First-principles data

Q: What does r2SCAN+rVV10 give for InGeTe<sub>3</sub> in P-31m, No. 162?
A: The energy change ΔE on separating out solid tellurium is 0.19 eV per Te atom and the relative mass loss Δm/m<sub>0</sub> for the first Te removal step is 33.6 %.